compound  system  theory  remark  result
pristine tungsten (100) surface  one impact of a neutral 8 eV He atom, perpendicular impact on a slab at 0 K, lateral offsets of 1.81 and 1.89 Å from two uppermost W atoms, depth positive below the highest host atom and negative above  r²SCAN molecular dynamics  one trajectory, not a mean  projectile depth at 0.7 fs -3.02 Å; projectile depth at 4 fs -2.37 Å; projectile depth at 7.4 fs -1.72 Å; projectile depth at 10.8 fs -1.07 Å; projectile depth at 14.6 fs -0.43 Å; projectile depth at 19.1 fs 0.20 Å
dimerized Si(100) (2×1) with a single F chemisorbed on every dimer atom  one impact of a neutral 5 eV Cl atom, incident along the normal, on a line that passes 1.31 Å from Si 2.5 Å below the top and 0.63 Å from Si 3.9 Å below the top, slab at 0 K, depths below the host's highest atom, negative above it  r²SCAN molecular dynamics  one trajectory, not a mean  projectile depth at 73.8 fs -0.23 Å; projectile depth at 86.4 fs 0.39 Å; projectile depth at 97.7 fs 0.82 Å; projectile depth at 106.5 fs 1.05 Å; projectile depth at 175.5 fs 0.81 Å; projectile depth at 229.5 fs -0.43 Å